First-principles data

optB88-vdW//rev-vdW-DF2 predicts that the conversion of adsorbed Ru(acac)3 into adsorbed Ru(acac)2 plus adsorbed acac on Ru(10-15) covered beforehand with 5.9 NH per nm² (1.69 nm² cell, acac: acetylacetonate) (remark: the same calculation in rev-vdW-DF2 missed its lab check on clean surfaces' barriers; the layer rearranges into a higher form than its reference, and a lower one may exist; the search may have missed a lower arrangement of the layer; the clean surface was searched harder than the layer) has a ΔΔE_TS (covered − clean, each vs. gas phase) of 2.59 eV.
r2SCAN+rVV10//rev-vdW-DF2 predicts that the reaction Mo(CH3C(O)CC(CH3)O)(acac)* → Mo(acac)* + CH3C(O)CC(CH3)O* on Mo(110) precovered with 11.4 O per nm² (1.75 nm² cell, acac: acetylacetonate) (remark: the same calculation in rev-vdW-DF2 missed its lab check on clean surfaces' barriers; the layer has a lower arrangement that the search missed; the layer rearranges into a higher form than its reference, and a lower one may exist; the barrier may be too low, as DFT didn't follow the whole path; the clean surface was searched harder than the layer; the clean surface's cell may differ in width) has a ΔΔE_TS (covered − clean, each vs. gas phase) of 3.81 eV.